Simulation summary

Fe8Co7Ni [P4/mmm] (+1% biaxial strain in the (001) plane) was studied in MACE-MPA-0 (machine-learned potential), where its energy relative to the unstrained cell equals 1.937 meV/atom and its mean in-plane stress, positive in tension equals 2.687 GPa.
Within DFT-PBE, CoNi$_7$Al$_8$ [Pmmm] (+1% biaxial strain in the (001) plane, other dimensions held) is found to have a calculated band gap of 0.0 eV.
Within DFT-PBE, Nb3ZrC2 [Cm] (remark: doubtful: it includes the strain energy of another functional's geometry) is found to have a formation energy of -0.6 eV per atom.
Within DFT (LDA), Nb$_2$W$_2$SSe$_7$ [P3m1] (at 8 GPa) is found to have a density of states within about 0.4 eV of the Fermi level of 0.386 states/eV per atom.
CdMnSe$_2$ [Cm] was studied in DFT-PBEsol, where its calculated band gap equals 0.8 eV.
Li$_3$Pb [Fm$\bar{3}$m] (on the lattice of Li3Ge) was studied in revPBE+SOC, where its density of states within about 0.2 eV of the Fermi level equals 0.258 states/eV per atom and its mean Fermi velocity equals 8.503 10⁵ m/s.
Within PBE+D3(BJ), Sn3ZrSe8 [P-3m1] (remark: doubtful: the gap is so narrow that the bands may be inverted) is found to have an electron effective mass of 0.42 electron masses.
Within DFT-r2SCAN, TaNb2N3 [Pmn21] is found to have a volume of 11 Å³ per atom.